First-principles data

* HCl-adsorbed Ge(100) (θ = 6.3 HCl/nm², clean starting surface: p(2×2), buckled dimers), removal of one surface atom as GeH2Cl(g), 1.28 nm² cell: r2SCAN+rVV10 (remark: not checked against measurements; a rebuilt layer, which a real surface needn't reach; an upper bound) E_removal (easiest site found, any ligands from the surface) 2.75 eV
* F-covered 4H-SiC(112̄0) (bare starting surface, 11.2 F nm⁻²), removal of one surface atom as CF4(g), 1.07 nm² cell: RPBE//r2SCAN+rVV10 (remark: not checked against measurements; a rebuilt layer, which a real surface needn't reach; an upper bound) E_removal (easiest site found, any ligands from the surface) 7.06 eV